[PBEsol + SOC + Landauer transport] asymmetric 91° (9 -1 2)/(0 1 -5) GB in C11b-WSi2 (remark: the same calculation in r2SCAN missed its lab check on pure metals' clean boundaries; a lower structure may exist; sensitive to the cell, as the crystal has few channels): specific resistance = 12.3 fΩ m², mean electron reflectivity seen from the (9 -1 2) grain = 60.8 %, mean electron reflectivity seen from the (0 1 -5) grain = 68.1 %, G/A (Landauer) = 0.05232 ×10¹⁵ S/m²
[r²SCAN with HSE06 band edges] GeSi3 (space group P-4m2), Br on Ge's site, an ordered alloy, in the growth that favours it most, with chemical potentials relative to the elements of -1.15 eV for Br and 0 eV for Ge (remark: not checked against measurements): E_f(q = +1, EF = E_VBM) = 3.65 eV, E_f(q = 0, EF = E_VBM) = 4.37 eV, E_f(q = -1, EF = E_VBM) = 5.60 eV, formation energy ΔEf with the Fermi level at the center of the bandgap = 4.11 eV
[HSE] interstitial H near the interface of amorphous Al2O3 on β-Ga2O3(-201), 1.2 Å into the amorphous Al2O3 from interface 2, bonded to 1 O at charge +1, bonded to 1 Ga at charge -1 (remark: one site in one model): net magnetic moment (spin only) in charge state +1 = 0.00 μB, d_min of the H atom (bond to O, q = +1) = 0.969 Å, Q(H) from IAO analysis, charge state +1 = 0.41 e
[ωB97M-V/SMD//B3LYP-D4] oxidation of the Ge–H bond in GeF3-H by peracetic acid in aqueous solution, multistep oxidation in 1 M etchant with 3 extra explicit solvent waters (remark: this method missed its lab check; the change with temperature is unreliable; probably too high, as this functional overestimates saddles with a long O-O bond; ωB97M-V's barriers for Ge and SiGe are far above those from measured etch rates): largest free energy barrier at 80 °C measured from the reactants or any preceding minimum = 119.1 kJ/mol, log10 k (Eyring, per bond, k in s⁻¹, 80 °C, 1 M etchant) = -4.7
[r²SCAN] baddeleyite (ZrO2), interstitial In (In_i) diffusion, path: the lowest for long-range travel within one plane, charge +1 (remark: not checked against measurements): diffusion energy barrier = 2.10 eV
[PBEsol (partly with r²SCAN force constants) + T-matrix and Boltzmann transport] wurtzite BeO (space group P63mc), vacancy on O's site, neutral, 1e20 defects/cm³, averaged over directions (remark: the same calculation in r2SCAN missed its lab check; a lower structure may have been missed; this charge state may not be the stable one): 200 K lattice thermal conductivity = 409 W/(m K), 400 K lattice thermal conductivity = 179 W/(m K), 600 K lattice thermal conductivity = 117 W/(m K)
[ωB97M-V with measured sublimation enthalpies] reaction Mo(acac)3(g) + 9 H2O2(g) → Mo(s) + 9 CO2(g) + 6 CO(g) + 39/2 H2(g), acac: acetylacetonate (remark: this method missed its lab check): ΔHr at 298 K = -17.46 eV
[r²SCAN ΔSCF on r²SCAN+rVV10 geometries] fluorinated monoclinic HfO2(-111) with a surface F density of 18.3 × 10¹⁴ cm⁻², C atom (bonded to 3 H and N; one of 4 alike) of intact adsorbed SiMe2(NMe2)2, 0.76 nm⁻² coverage (remark: its lab check passed, but had no case like this; the surface is metastable, as it has a lower form; a bond of the surface opens): C 1s XPS binding energy referred to the vacuum level of the surface before adsorption and calibrated to a single measured peak = 292.91 eV
[PBE0-D3(BJ)/SMD//B3LYP-D4 with 12 explicit outer waters] the aqueous equilibrium [MoO2(C3H3O4)(OH)(H2O)] + C3H4O4 ⇌ [MoO2(C3H3O4)2(H2O)] + H2O, ligand, in any protonation state: malonate (remark: not checked against measurements, and ωB97M-V/SMD's mean absolute error on binding constants is 1.8 log units; a species often fell apart among outer waters): log K at 25 °C = -1.1
[r²SCAN+rVV10//rev-vdW-DF2] AlH2Cl* → AlHCl* + H* on Al/Co-terminated CoAl(110) (remark: this method puts whole depositions too far uphill; the slab's lower magnetic state isn't used): reaction energy at infinite separation of the adsorbed species = -0.18 eV
[r²SCAN-D4//ωB97X-D3(BJ)] gas-phase dissociative ionization e⁻ + GaMe2(StBu) → GaMe(StBu) + CH3⁺ + 2 e⁻ (remark: not checked against measurements): 0 K thermochemical limit for the reaction = 13.03 eV
[LAK on r²SCAN geometries] amorphous ternary oxide containing indium and gallium in a mole ratio of 3 to 1, In atom (bonded to 5 O; to 6 O without the defect; 2.59 Å from the defect) at an O vacancy holding one H (charge -1; as H on metal; the missing O was bonded to 3 In and 1 Ga; nearest metals Ga at 1.3 Å, In at 1.7 Å, In at 2.6 Å, In at 2.6 Å and In at 3.7 Å) (remark: such values missed their lab check, which had only other elements; a learned potential made the glass; metals trap two of the electrons, and in HSE06 such forms are almost never as stable as charge +1): ¹¹⁵In NQCC (C_Q) = -149 MHz
[LDA on r²SCAN+rVV10 geometries] zero-bias MIM junction of FE Hf0.5Zr0.5O2(001) (Pca2_1) with Mo(110) on both sides, 8 cation planes thick, ordered alloy, bcc Mo strained to fit the film, abrupt single-domain model, polarization counted from cubic fluorite, with 1 O added for each outermost cation at its top interface, polarized away from the top interface (remark: not checked against measurements; includes any change in the interface's reconstruction): ΔE vs. stoichiometric interface (ref. O2, 0 K, no correction) = -4.23 eV per O added
[r²SCAN] Mo3Al (space group #223), substitutional O (O_Mo) in the off-centre configuration (remark: another form has nearly the same energy): Ω_rel (supercell size: 216 sites) = -1.0 Å3, distance from the point-defect atom to the closest aluminum atom = 1.82 Å, off-centre displacement of the O defect atom from its site = 1.29 Å
[RPBE//r²SCAN+rVV10] clean (2×2) adatom-reconstructed Si(111) surface, with rest atoms, after uptake of 7.8 H atoms/nm², reaction 1/2 H2(g) → H(surface), surface unit cell of 1.53 nm² (remark: r2SCAN+rVV10 missed its lab check on metals; a rebuilt layer, which a real surface needn't reach): average reaction energy from zero to this coverage = -0.76 eV, avg. reaction energy, initial coverage 5.2 nm⁻², final coverage as stated = -0.73 eV
[ωB97M-V//ωB97X-D3(BJ)] gas-phase ion-pair formation e⁻ + B(OiPr)2 → B(OiPr)⁺ + OiPr⁻ + e⁻ (remark: not checked against measurements): 0 K thermochemical limit for the reaction = 10.44 eV